First-principles data

$\mathrm{Al_{Zn}}$ in CsCl-type LaZn (1 in 16) was studied in PBEsol, where its electronic density of states near the Fermi level (within about 0.4 eV) equals 0.912 states/eV per atom. Within PBE, neutral $\mathrm{Al_{Rh}}$ in B2 AlRh (space group Pm-3m) (32-atom cell) (remark: doubtful) is found to have an electronic density of states near the Fermi level (within about 0.4 eV) of 0.338 states/eV per atom. $\mathrm{Sb_{Mo}}$ in hexagonal MoTaTe$_{4}$ (space group P-6m2) (1 in 4) was studied in vdW-DF-C09 (remark: doubtful: the cells may differ in a second way, such as a distortion that only some of them made, so their differences needn't come from the stated change), where its electronic density of states near the Fermi level (within about 0.4 eV) equals 0.622 states/eV per atom. trigonal CoNiCu$_{2}$Al$_{6}$ (space group P3m1) was studied in r2SCAN+SOC, where its electronic density of states near the Fermi level (within about 0.4 eV) equals 0.222 states/eV per atom. Within RPBE, HfTiB4 (space group Immm) is found to have an electronic density of states near the Fermi level (within about 0.4 eV) of 0.121 states/eV per atom. trigonal Ti$_{2}$NbN$_{3}$ (space group P-3m1) was studied in PBE, where its electronic density of states near the Fermi level (within about 0.4 eV) equals 0.440 states/eV per atom. $\mathrm{Pt_{Cr}}$ in cubic VCr (space group Pm-3m) (1 in 16) was studied in RPBE, where its electronic density of states near the Fermi level (within about 0.4 eV) equals 0.778 states/eV per atom. Sb substituting for Se in FeSe (space group P4/nmm) (12.5% Sb) was studied in rev-vdW-DF2 (remark: doubtful), where its electronic density of states near the Fermi level (within about 0.4 eV) equals 0.924 states/eV per atom. Within LDA, $\mathrm{Ga_{Zn}}$ in tetragonal CuZnO$_{2}$ (space group P-4m2) (under +1% of biaxial strain in the (001) plane, 25% Ga) is found to have an electronic density of states near the Fermi level (within about 0.4 eV) of 0.524 states/eV per atom. $\mathrm{Mg_{Li}}$ in rhombohedral LiAl (space group R-3m) (under +2% of biaxial strain in the (111) plane, 25% Mg) was studied in r²SCAN, where its electronic density of states near the Fermi level (within about 0.4 eV) equals 0.291 states/eV per atom. trigonal TiNbAlC (space group P-3m1) was studied in LDA, where its electronic density of states near the Fermi level (within about 0.4 eV) equals 0.338 states/eV per atom. Within rSCAN, $\mathrm{Zr_{Sc}}$ in CsCl-type ScRu (25% Zr) is found to have an electronic density of states near the Fermi level (within about 0.4 eV) of 0.611 states/eV per atom. Within TPSS, $\mathrm{Sc_{Ti}}$ (11-fold site) in hexagonal Ti (space group P6/mmm) (11.1% Sc) is found to have an electronic density of states near the Fermi level (within about 0.4 eV) of 1.160 states/eV per atom. SrIrP (space group P213) was studied in PBEsol, where its electronic density of states near the Fermi level (within about 0.4 eV) equals 0.247 states/eV per atom. Within SCAN, Zr6CuBi2 (space group P-62m) is found to have an electronic density of states near the Fermi level (within about 0.4 eV) of 0.734 states/eV per atom. In substituting for Si in SrAl2Si2 (space group P-3m1) (1 in 12) was studied in PBEsol+D3(BJ), where its electronic density of states near the Fermi level (within about 0.4 eV) equals 0.218 states/eV per atom. Within PBE, $\mathrm{Al_{Si}}$ (next to 4 Si) in tetragonal Si$_{3}$C (space group P-4m2) (4.17% Al) is found to have an electronic density of states near the Fermi level (within about 0.4 eV) of 0.207 states/eV per atom. Within RPBE, body-centered cubic Ru is found to have an electronic density of states near the Fermi level (within about 0.4 eV) of 2.054 states/eV per atom. Within SCAN, neutral $\mathrm{C_{i}}$ in tetragonal CoSi$_{2}$ (space group I4/mmm) (under -1.2% of biaxial strain in the (001) plane, 24-atom cell) is found to have an electronic density of states near the Fermi level (within about 0.4 eV) of 0.200 states/eV per atom. A 2D sheet of PdNb$_{2}$S$_{3}$Se$_{3}$ was studied in PBEsol, where its electronic density of states near the Fermi level (within about 0.4 eV) equals 0.185 states/eV per atom. Within r²SCAN, hexagonal Ni$_{2}$As (space group P-62m) is found to have an electronic density of states near the Fermi level (within about 0.4 eV) of 0.549 states/eV per atom. $\mathrm{O_{N}}$ (next to 4 Hf, 1 Ti and 1 Zr) in tetragonal HfZrTiN$_{3}$ (space group I4mm) (16.7% O) was studied in PBE, where its electronic density of states near the Fermi level (within about 0.4 eV) equals 0.377 states/eV per atom. A neutral Sb interstitial in SnGe2Sb2Te6 (space group Cm) (33-atom cell) was studied in rVV10 (remark: doubtful), where its electronic density of states near the Fermi level (within about 0.4 eV) equals 0.376 states/eV per atom. Neutral $\mathrm{W_{Mo}}$ (site 2 of 2) in orthorhombic WMo$_{4}$C$_{5}$ (space group Amm2) (30-atom cell) was studied in optB88-vdW, where its electronic density of states near the Fermi level (within about 0.4 eV) equals 0.200 states/eV per atom. Within r²SCAN, a neutral O vacancy (site 2 of 2) in Na2IrO3 (space group C2/m) (36-atom cell) is found to have an electronic density of states near the Fermi level (within about 0.4 eV) of 0.334 states/eV per atom, a spin polarization ratio near the Fermi energy of -57.30 %, a net spin magnetisation per cell of 5.99 Bohr magnetons and a maximum site-projected spin moment of 0.457 Bohr magnetons. $\mathrm{Mn_{Fe}}$ in L12 Fe$_{3}$Pt (space group Pm-3m) (4.17% Mn) was studied in PBEsol, where its electronic density of states near the Fermi level (within about 0.4 eV) equals 1.219 states/eV per atom, its spin polarization ratio near the Fermi energy equals -26.20 %, its net spin magnetisation per cell equals 64.61 Bohr magnetons and its maximum site-projected spin moment equals 2.938 Bohr magnetons. Within PW91, trigonal La$_{2}$ScTl$_{9}$ (space group P-3m1) is found to have an electronic density of states near the Fermi level (within about 0.4 eV) of 0.576 states/eV per atom. Within vdW-DF, $\mathrm{Si_{P}}$ (4-fold site) in rhombohedral InBP$_{2}$ (space group R3m) (1 in 14) is found to have an electronic density of states near the Fermi level (within about 0.4 eV) of 0.163 states/eV per atom. hexagonal Mg$_{2}$PtSi (space group P6$_{3}$/mmc) was studied in SCAN, where its electronic density of states near the Fermi level (within about 0.4 eV) equals 0.216 states/eV per atom. Within LDA, $\mathrm{Ti_{Nb}}$ (site 2 of 2) in tetragonal Nb$_{3}$Sb (space group P4$_{2}$/mmc) (under -1.6% of biaxial strain in the (001) plane, 4.17% Ti) (remark: doubtful) is found to have an electronic density of states near the Fermi level (within about 0.4 eV) of 0.635 states/eV per atom. Within LDA, As substituting for Te (6-fold site) in In2Te3 (space group R-3m) (1 in 21) is found to have an electronic density of states near the Fermi level (within about 0.4 eV) of 0.373 states/eV per atom. Within PBEsol, WMoC (space group Pna21) is found to have an electronic density of states near the Fermi level (within about 0.4 eV) of 0.529 states/eV per atom.